Calculated properties

Calculations on an O atom (bonded to C, and to Zn of the surface) of intact adsorbed dicobalt hexacarbonyl tert-butylacetylene on bare amorphous InGaZnO4 (coverage 0.86 per nm²) with HSE06 ΔSCF on r²SCAN+rVV10 geometries (remark: not checked against measurements; one small patch, and a learned potential made the glass) yield a core-level O 1s binding-energy shift (relative to O bonded to C in gaseous CCTBA) of 0.11 eV.